First-principles data

DFT (PBEsol) predicts that Hf solute substituting for Ir at the 60° dislocation with Burgers vector 1/2⟨110⟩ in Ir [Fm-3m] (Burgers vector 1/2⟨110⟩, line along ⟨110⟩, glide plane (111), one defect per 8.1 Å of line) has a shortest interatomic distance to Hf in the bulk crystal of 2.7 Å and a Löwdin charge of Hf in the bulk of -0.12 e.